| formula | space group | system | theory | remark | result |
|---|---|---|---|---|---|
| hydroxyl-terminated monoclinic HfO₂ (-111) (terminal OH: 2.3 nm⁻², bridging OH: 2.3 nm⁻², H₂O: 2.3 nm⁻²) | - | surface Hf atom (bonded to 6 O, and to O of the adsorbate; 2.0 Å below the adsorbate-free surface's top heavy atom) beside intact adsorbed MoO2Cl2, coverage 0.76 per nm² | r2SCAN on r2SCAN+rVV10 geometries | a bond of the surface opens | ground-state partial charge on Hf from Bader analysis 2.67 e; net Bader charge of the core-ionized hafnium atom, core-hole charge included 2.82 e |
| c-indium sesquioxide | - | substitutional Hf on the In site paired with substitutional Al on the In site, charge +1, on the In site with 6 O at 2.18 Å and the In site with 6 O at 2.13 to 2.23 Å, atom: Hf with 6 O at 2.05 to 2.18 Å, part of the defect | r2SCAN meta-GGA | - | ground-state q_Bader(Hf) 2.62 e |
| ordered Hf₀.₅Zr₀.₅O₂ | Pc | substitutional Ta on the Hf site paired with substitutional Ga on the Hf site, polar orthorhombic phase, Hf and Zr in alternate (001) planes, charge -2 | r2SCAN meta-GGA | - | Q_Hf (Bader, single atom at r = 4.2 Å from the defect centre) 2.64 e; Q_Zr (Bader, single atom at r = 4.8 Å from the defect centre) 2.65 e; Q_Zr (Bader, single atom at r = 5.1 Å from the defect centre) 2.66 e; Q_O (Bader, single atom at r = 5.9 Å from the defect centre) -1.32 e |